4H-silicon carbide, Ga_Si-v_C pair, 4H, charge state 0, S = 1/2, hexagonal Si and quasi-cubic C sites, approximately Cs symmetry by DD-PBE0 on HSE06 geometries -> total net spin on carbon atoms 0.27 electrons, total net spin on gallium atoms 0.02 electrons, total net spin on silicon atoms 0.71 electrons